First-principles data

crystal & space group & case & method & average volume per atom [Å³ per atom] \\
\hline
AsBaGeRh2 & Fmm2, orthorhombic & - & r2SCAN & 21.6 \\
GeInTe2 & R-3m, rhombohedral & +3% equibiaxial strain in (0001) & PET-OMAD-S (machine-learned potential) & 28.0 \\
C4HfTa2W & Pmm2, orthorhombic & - & PBEsol & 11.0 \\
NTaV & P-3m1, trigonal & - & r2SCAN & 11.9 \\